Computed values

NbMoCN (R3m), at 5 GPa by DFT-HSE06 → lowest zone-center optical phonon frequency (negative if imaginary) 174.9 cm-1
SrCaCdAsSb (Cmc21, orthorhombic), +2% axial strain along [100] at fixed cross-section by MACE-MPA-0 (machine-learned potential) → lowest zone-center optical phonon frequency (negative if imaginary) 43.03 cm-1